Computed values

Zn5SSe3Te (Cm), neutral F interstitial, 30-atom cell, from the pure elements / r2SCAN+SOC (remark: doubtful: it includes the strain energy of another functional's geometry) / ΔE_f -2.23 eV
tetragonal ordered CoGa0.75Al0.25 (P4/mmm), (110) surface plane, 8.0 Å thin film / SevenNet-0 (machine-learned potential) / surface energy per unit area 1.58 J/m^2